According to MACE-MPA-0 (machine-learned potential), CaZn$_{3}$S$_{4}$ (No. 38) has a minimum optical phonon frequency ω$_{min}$ at the Γ point (imaginary modes negative) of 23.11 cm⁻¹.
According to PBE, GaAl3P2Sb2 (P-4m2) has a harmonic mean of the directional hole effective masses of 0.197 mₑ, a modulus of rigidity (Hill average) of 36.07 GPa, a VRH-averaged elastic modulus E of 90.75 GPa, a single-crystal elastic constant C11 of 119.7 GPa and a single-crystal elastic constant C12 of 25.33 GPa.
At the PBE level, akimotoite (magnesium metasilicate) (No. 148) (remark: doubtful) shows a harmonic mean of the directional hole effective masses of 2.474 mₑ.
According to PBEsol, CaCuP (No. 194) (+3% uniaxial strain along [0001]) has a volume per atom of 18 Å3/atom.
At the HSE06@PBE level, PbSi$_{4}$C$_{7}$ (No. 174) (at 3 GPa) (remark: doubtful: the step to a band edge, which was taken from another method's bands, may not hold here) shows a calculated lowest direct band-gap energy E$_{dir}$ of 0.817 eV.
At the r²SCAN level, FeRu (No. 221) (+2% biaxial strain in the (001) plane) shows a density of states within about 0.4 eV of the Fermi energy of 0.921 states/eV per atom and a maximum local spin moment of 2.917 Bohr magnetons.
According to PET-MAD-S 1.6+D3(BJ) (machine-learned potential), BiSbSe2Te (R3m) has a volume per atom of 30 Å3/atom.
According to PET-OMat-S (machine-learned potential), CoCu3 (Pmmm) has a formation energy of 0.1 eV/atom.
According to PBE+U, V4In2O9 (C2/m) has a lattice parameter along the a axis of 18.61 Å, a unit-cell parameter b of 3.865 Å, a c-axis length of 12.00 Å and a conventional unit-cell parameter β of 105.9 degrees.
According to PBE, ZrTeO$_{4}$F$_{2}$ (No. 47) has a formation energy of -2.0 eV/atom.
At the PBEsol level, α-quartz silica shows a formation energy of -2.9 eV/atom. In the lab, it shows a formation enthalpy of -217.5 kcal/mol (α-quartz, rotating-bomb calorimetry).
According to HSE06, InAl2Sb3 (I-4m2) has a calculated bandgap energy of 1.5 eV.
According to PBE, TaNbP$_{2}$ (No. 25) has a density of states within about 0.2 eV of the Fermi energy of 0.187 states/eV per atom and an average electron speed at the Fermi level of 3.371 10⁵ m/s.
According to r²SCAN, InC (No. 225) has a volume per atom of 14 Å3/atom.
According to PBEsol, Cu2NF (P-4m2) (-0.8% biaxial strain in the (001) plane) has a density of states within about 0.2 eV of the Fermi energy of 0.326 states/eV per atom and an average electron speed at the Fermi level of 3.522 10⁵ m/s.
At the PBEsol level, Zr$_{2}$TiPtSi$_{4}$ (No. 6) shows a density of states within about 0.2 eV of the Fermi energy of 0.428 states/eV per atom.